Simulation summary

We ran DFT (r2SCAN) on a (111) slab of cubic Cr (chromium) (Im-3m) (6.5-Å-thick slab) and found that its DOS within ~0.2 eV of E_F is 1.277 states/eV per atom.
We ran DFT (r2SCAN) on a (111) slab of fluorite-type nickel disilicide (6.3-Å-thick slab) and found that its DOS within ~0.2 eV of E_F is 0.423 states/eV per atom.